Calculated properties

Within DFT (PBEsol), the point defect Bi<sub>Ge</sub> (site 9 of 13) in Ge<sub>13</sub>Si<sub>3</sub> [No. 160] (1/39 substitution) (remark: doubtful: it relaxed to a cell whose proportions differ from the given one's by over 8%) is found to have a substitution energy of 1.35 eV. The point defect Ni<sub>Ag</sub> in hcp elemental silver [No. 194] (1/36 substitution) was studied in MACE-MPA-0 (machine-learned potential), where its substitution energy equals 0.79 eV. The point defect Sn<sub>Bi</sub> (site 2 of 2) in ScBi<sub>2</sub>InO<sub>6</sub> [No. 146] (1/8 substitution) was studied in PET-OMat-S (machine-learned potential), where its substitution energy equals 0.36 eV. The point defect Co<sub>Si</sub> in B20 nickel monosilicide (1/16 substitution) was studied in DFT (PBEsol), where its substitution energy equals -1.06 eV. Within r2SCAN meta-GGA, Te substituting for Sb in Al6PAs4Sb [Pm] (1 in 4) (remark: doubtful) is found to have a substitution energy of 0.28 eV. The point defect Ge<sub>Te</sub> in silver aluminium telluride [No. 122] (1/16 substitution) was studied in HSE06 hybrid DFT (remark: doubtful: it includes the strain energy of another functional's geometry), where its substitution energy equals 2.58 eV. Within PET-OMat-S (machine-learned potential), the point defect Fe<sub>Al</sub> in Pt<sub>2</sub>CuAl [No. 123] (1/8 substitution) is found to have a substitution energy of 2.07 eV. The point defect Ge<sub>Al</sub> in AlSnO<sub>3</sub> [No. 162] (1/6 substitution) was studied in HSE06 hybrid DFT (remark: doubtful: it includes the strain energy of another functional's geometry), where its substitution energy equals 4.96 eV.